Simulation summary

Crystal & Space group & Case & Functional & Result \\
\hline
SrCuTaS4 & P21/m & (010) surface, 8.3 Å film & HSE06 & theoretical minimum direct band gap 3.327 eV \\
Au$_{5}$CaLa$_{4}$ & P4/mmm & (110) slab, 10.4 Å film & r2SCAN & work function 2.8 eV \\